Computed values

1. gaseous ZrH3(SH), name: trihydrido(sulfanyl)zirconium: r2SCAN-D4//ωB97X-D3(BJ) (remark: not checked against measurements) IE_v 9.98 eV, AIE (cation rearranges) 7.97 eV, VEA 0.74 eV, electron affinity (adiabatic) 1.19 eV, VDE of the anion 1.37 eV
2. gallium phosphide (space group F-43m, cubic), Zr_Ga at the ISF on the (111) plane, charge state +1: r2SCAN (VASP) net atomic charge of Zr from Bader analysis, site nearest the fault plane 1.8 e, d_min(Zr–P) at the site closest to the fault plane 2.513 Å, Zr off-site displacement (site nearest the fault plane) 0.07 Å, Bader charge of Zr far from the fault 1.8 e, minimum Zr–P distance far from the fault plane 2.510 Å, off-center displacement of Zr far from the fault 0.01 Å
3. wurtzite-type AlN with magnesium substituted on 16.7% and germanium on 16.7% of the cation sites, no applied stress, one SQS realization with cell contents Al32Mg8Ge8N48: r2SCAN static k value perpendicular to the c-axis at fixed strain 8.28, c-axis static dielectric constant, strain-clamped 9.49
4. YCuPb (space group P63mc), r2SCAN structure: r2SCAN + Boltzmann transport with a constant relaxation time (remark: this method missed its lab check on Hall coefficients for a constant mean free path; the mean Hall coefficient's sign depends on the scattering that is assumed; so anisotropic that a polycrystal's value can lie far from the mean) ordinary low-field Hall coefficient RH for B ∥ a at 295 K (negative for electrons) 41.3 ×10⁻¹⁰ m³/C, normal Hall coefficient at 295 K in a weak magnetic field parallel to c (negative for n-type conduction) 70.8 ×10⁻¹⁰ m³/C, orientationally averaged weak-field ordinary Hall coefficient at 295 K 51.2 ×10⁻¹⁰ m³/C
5. step in which adsorbed CH3C(CH)(CH3)NH2 and adsorbed O react to give adsorbed CH3C(C)(CH3)NH2 and adsorbed OH on Ru(0001): RPBE//rev-vdW-DF2 activation energy relative to the separately adsorbed reactants 1.40 eV
6. clean GaN(000-1)-2×2 with Ga adatoms, reaction C3H8(g) → CH(CH3)2* + H* (dissociative adsorption; CH(CH3)2 goes to the Ga adatom and H to the N rest atom) at an adatom and the nearest rest atom (bare Ga and bare N), 1.05 nm² cell: RPBE//r2SCAN+rVV10 (remark: not checked against measurements) ΔE_ads before reaction (negative if bound) 0.19 eV, reaction energy relative to the separated reactants -1.93 eV
7. slab model of the cubic HfO2 (100) surface (Fm-3m, free-standing, 5 cation layers), no adsorbates, symmetry imposed: r2SCAN+rVV10 (remark: not checked against measurements; keeps its phase only while its symmetry is held) mean interplanar spacing of cation planes 1 and 2 over both film surfaces, indexed from each surface inwards 2.593 Å, mean interplanar spacing of cation planes 2 and 3 over both film surfaces, indexed from each surface inwards 2.541 Å
8. the reaction Co(tmeda)Cl* + Al(CH3)2Cl2* → Co(tmeda)(CH3)Cl* + Al(CH3)Cl2* on Al/Co-terminated CoAl(110), tmeda: tetramethylethylenediamine: harmonic transition-state theory on optB88-vdW//rev-vdW-DF2 (remark: the same calculation in rev-vdW-DF2 missed its lab check on barriers; the barrier may be far too high, as the path may not begin at the reactant's lowest pose; only an estimate, as no saddle converged) log10 kb (s⁻¹ per site, unit coverages) at 300 °C -5.0
9. a 6-atom Rh cluster on bare α-MoO3(010), lowest form found, unreacted with the surface: HSE06+D3(BJ)//r2SCAN+rVV10 (remark: the same calculation in r2SCAN+rVV10 missed its lab check; an atom lies within the surface; the program warned about an electronic state) cluster binding energy per atom vs. separated adatoms on the surface (positive = bound) 0.25 eV, Eb = (E_slab + n E_atom − E_cluster/slab)/n 3.15 eV, energy required to break up into separate 4- and 2-atom clusters on the surface 0.22 eV
10. substrate-free ultrathin film of anatase-type TiO2 (parent space group I41/amd, (001) orientation, 6 cation layers), under -2% biaxial strain, clean surfaces: one-shot HSE06 on r2SCAN+rVV10 orbitals and geometries (remark: not checked against measurements; one-shot gaps come out too wide in this compound; the k-mesh can miss a band edge) E_vac − E_CBM averaged over both faces 3.75 eV, calculated VBM–CBM gap (counting any surface states) 3.96 eV
11. antipolar orthorhombic Hf0.5Zr0.5O2 (Pbca) with 3.12 cat.% Y, 3.12 cat.% Ga and charge-compensating oxygen vacancies (1.56% of O sites), no applied stress, one SQS realization with cell contents Hf15Zr15YGaO63: PBEsol (remark: not checked against measurements) calculated VBM–CBM gap (counting any defect levels) 3.74 eV
12. SiOCH model surface of methylated a-SiO2 (2.8 Si-CH3/nm², 1.4 OH/nm²), reaction [CHO2]* + Ru(tmm)(CO)3 → [CHO2]Ru(tmm)(CO)2* + CO (Ru(tmm)(CO)3 = tricarbonyl(trimethylenemethane)ruthenium) at a full inhibitor layer of HCOOH (bound by HCOOH + OH* → CHO2* + H2O; 1.4 per nm²), less one molecule per cell,, 1.45 nm² of surface per supercell: ωB97M-V//r2SCAN+rVV10 (remark: not checked against measurements; one patch of a glass that a learned potential made; the slab may have a lower form) energy of the adsorbed products relative to the separated reactants 0.66 eV, ΔEr for non-interacting reactants going to non-interacting products 0.91 eV
13. an isolated pair of neutral F and Tl atoms, lowest electronic state found, classical scattering by the repulsive part of the potential, by centre-of-mass energy: scalar-relativistic Hartree-Fock (remark: not checked against measurements) MTCS at 100 eV 3.51 Å², MTCS at 300 eV 2.11 Å², MTCS at 1000 eV 1.08 Å², MTCS at 3000 eV 0.528 Å²
14. B2 YAu (space group Pm-3m): PBEsol a-axis lattice constant 3.550 Å [experiment: a = 3.559 Å (CsCl type, 298 K)]
15. Si-site Al at the (113) twin boundary in the C54 phase of TiSi2, one solute per 0.72 nm² of boundary, lattice parameters ordered a < b < c: r2SCAN (remark: not checked against measurements; the fracture surfaces are metastable) Rice-Wang ΔW_sep per solute, most favorable free-surface site on either side of the fracture (< 0 embrittling) 0.10 eV, change in ideal work of separation per area, solute in its most stable free-surface site on either side 0.02 J/m², energy to transfer the solute from a substitutional site in bulk TiSi2 to its most stable site on either fracture surface -0.59 eV
16. CO adsorbed on Mo(110) with an C precoverage of 5.3 nm⁻², slab area 1.12 × 10⁻¹⁴ cm² per cell: RPBE//rev-vdW-DF2 (remark: the same calculation in rev-vdW-DF2 missed its lab check on clean surfaces; the surface itself rearranges; the layer has a lower arrangement that the search missed) adsorption energy E_ads (negative = bound) -1.67 eV, shift in adsorption energy vs. the clean surface (positive if weaker) -0.22 eV
17. Ce-doped antipolar orthorhombic Pbca HfO2 with 6.25% of the cation sites occupied by Ce, in-plane lattice fixed to the polar phase's (111) plane at -1% biaxial strain, most stable orientation of this phase, one Hf30Ce2O64 special quasirandom structure: LDA (remark: not checked against measurements) total energy relative to the ferroelectric orthorhombic (Pca2_1) film -14.0 meV per formula unit
18. a-InGaZnO (In:Ga:Zn = 1:4:1) with one O atom replaced by N, defect with q = 0, N coordination: 2 × Ga (1.88, 1.89 Å) + 1 × Zn (1.97 Å): r2SCAN (remark: a learned potential made the glass) Bader charge of that N -1.15 e
19. low-density amorphous InGaZnO4 (4.75 g/cm³), O atom (of a hydroxyl; neighbours In at 2.12 Å (which has 5 O), In at 2.40 Å (5 O); H at 0.979 Å; 0.98 Å from the defect) at interstitial H (charge +1; as a hydroxyl; nearest metals In at 2.6 Å, In at 2.6 Å, In at 3.0 Å, Ga at 3.0 Å and Zn at 3.3 Å), spectral broadening 1 eV, measured ZnO peak used as the energy calibration standard: LAK with a full core hole on r2SCAN geometries (remark: such values missed their lab check; a learned potential made the glass) leading-edge position of the O K-edge XAS at σ_abs = 0.25 Mb 532.80 eV, intensity-weighted mean energy of the O K-edge absorption (528–548 eV) 538.92 eV, O K-edge XAS peak position (1st of 2 peaks) 535.8 eV, O K-edge XAS peak position (peak 2 of 2) 538.3 eV
20. H-covered 4H-SiC(000-1) with bilayer steps, reaction H* + H* → H2(g) (recombinative desorption) at an atom of a step's edge and a top atom bonded to it (Si-H and C-H), 2.62 nm² cell: RPBE//r2SCAN+rVV10 (remark: r2SCAN+rVV10 missed its lab check on barriers) ΔE‡ 3.29 eV, Ea,rev (from adsorbed products) 0.71 eV
21. *AlH(CH3)2 + *ScCl3 → *AlH(CH3)2Cl + *ScCl2 on the mixed Al/Sc-terminated Al3Sc(111) surface: harmonic transition-state theory on optB88-vdW//rev-vdW-DF2 (remark: the same calculation in rev-vdW-DF2 missed its lab check on barriers; the saddle has no imaginary mode on a rigid slab) log10 of the forward rate constant in site⁻¹ s⁻¹ at 200 °C and unit coverages 1.8, log10 of the forward rate constant in site⁻¹ s⁻¹ at 300 °C and unit coverages 3.8, log10 of the forward rate constant in site⁻¹ s⁻¹ at 400 °C and unit coverages 5.3, log10 kb (s⁻¹ per site, unit coverages) at 300 °C 9.9
22. In-Ga-Zn oxide (amorphous, 1:1:4 metal atomic ratio), O atom (of a hydroxyl; neighbours Ga at 1.90 Å (which has 4 O), Zn at 2.04 Å (4 O); H at 0.981 Å; 0.98 Å from the defect) at interstitial H (charge +1; as a hydroxyl; nearest metals Ga at 2.4 Å, Zn at 2.6 Å, In at 2.6 Å, Ga at 3.1 Å and Ga at 3.5 Å), spectral broadening 1 eV, measured ZnO peak used as the energy calibration standard: r2SCAN with a full core hole (remark: such values missed their lab check; a learned potential made the glass) leading-edge position of the O K-edge XAS at σ_abs = 0.25 Mb 533.83 eV, intensity-weighted mean energy of the O K-edge absorption (528–548 eV) 539.29 eV, energy position E_max of the only O K-edge XAS maximum 538.4 eV
23. atomic I adlayer on Al-terminated Al3Ta(110), slab area 1.4 × 10⁻¹⁴ cm² per cell: optB88-vdW//rev-vdW-DF2 (remark: not checked against measurements; at best metastable in rev-vdW-DF2) E_form per adsorbate (mean, 7.2 nm⁻², I2(g) reference) -1.34 eV
24. gas-phase dissociation SiH(OMe) → Si(OMe) + H: PBE0-D3(BJ)//ωB97X-D3(BJ) (remark: not checked against measurements) BDE(0 K) 3.01 eV
25. [Ru(C6H4N3)(H2O)5]⁺ dissolved in water, octahedral, singlet, ligand bound by 1 ring N; ligand, in any protonation state: benzotriazole: B3LYP-D4/C-PCM with no outer waters Ru-N(ring) coordination bond length 1.976 Å, shortest bond distance between ruthenium and an aqua ligand 2.133 Å, longest Ru–OH2 bond length 2.198 Å
26. Ge dangling bond backed by two O and one Ge near the GeO2/Ge(001) interface (model 2), 1.2 angstroms inside the GeO2 (amorphous) from interface 1: HSE06 (remark: one site in one model; a metastable level; this method missed its lab check) E − Ev of Ge for the vertical 0 → -1 transition 0.86 eV, structural relaxation energy after vertical charging, q = 0 to q = -1 0.48 eV, E − Ev of Ge for the vertical -1 → 0 transition -0.04 eV, structural relaxation energy after vertical charging, q = -1 to q = 0 0.42 eV, configuration coordinate displacement ΔQ for the 0/-1 transition 4.7 amu^½ Å
27. single Zn adatom on a pseudomorphic Zn overlayer one atomic layer thick on Cu(100): PBEsol (remark: the same calculation in r2SCAN+rVV10 missed its lab check on metal adatoms; the added element's arrangement is assumed) Ead, free-atom reference (negative for exothermic adsorption) -0.977 eV
28. tetragonal (P42/nmc) Hf0.5Zr0.5O2 with Gd on 6.25% of the cation sites and F on 3.12% of the anion sites, stress-free, one quasi-random Hf15Zr15Gd2O62F2 cell: HSE06 on r2SCAN+rVV10 geometries (remark: not checked against measurements; 4f levels left out) highest occupied energy level vs. that of the polar Pca2_1 polymorph, aligned on the anions -0.13 eV, lowest unoccupied level relative to that of the polar Pca21 phase, aligned at the anions 0.08 eV
29. bare GaAs(110), band of the Hf-Cl stretch of Cl bonded to Hf (the lower in wavenumber of 2 such; 2 modes per cell) at the reacting site after the step HfCl4 → HfCl3* + Cl*, computational cell 1.4 nm² in area: PBEsol (remark: the product may have lower forms) ⟨d⟩ of the stretching bonds 2.319 Å
30. Si (Fd-3m) with In on 0.463% of the Si sites (2.3×10²⁰ cm⁻³), periodic array of neutral dopants, at the undoped r2SCAN lattice: r2SCAN average relative lattice constant change expected on relaxing the supercell 0.088 %, fractional lattice constant change divided by dopant number density 3.85 Å3
31. rock-salt MgO with 4 Be for Mg in 16 formula units, lowest arrangement found, stress-free, space group Pmn21, pseudocubic axes a ≤ b ≤ c, single domain at 0 K and fixed strain: r2SCAN+rVV10 with PBEsol's Born charges and ε∞ (remark: this method missed its lab check; r2SCAN+rVV10 misses the rise in permittivity seen in real (Be,Mg)O films) min. principal dielectric constant (static) 8.08, principal static dielectric constant ε2 (ε1 ≤ ε2 ≤ ε3) 8.63, static dielectric constant εs (largest principal component) 8.93
32. In-Ga-Zn oxide (amorphous, 2:2:1 metal atomic ratio), Ga atom (bonded to 5 O; 3.17 Å from the defect) at interstitial H (charge -1; as H on metal; nearest metals Ga at 1.6 Å, In at 1.9 Å, Ga at 2.7 Å, Zn at 3.1 Å and Ga at 3.2 Å): r2SCAN (remark: such values missed their lab check; a learned potential made the glass; usually not the lowest form at this charge) ⁷¹Ga QCC (C_Q) 15.1 MHz, asymmetry parameter η of the electric field gradient tensor 0.57